Calculated properties

Crystal & Space group & Theory & Shear modulus (Hill average) [GPa] & Young's modulus (Hill average) [GPa] & Elastic constant C11 [GPa] & Elastic constant C12 [GPa] & Elastic constant C13 [GPa] & Elastic constant C33 [GPa] \\
\hline
rhombohedral Sc$_2$LuAlO$_6$ & #146 & MACE-MPA-0 (machine-learned potential) & 86.14 & 221.2 & 316.4 & 144.9 & 99.67 & 240.9 \\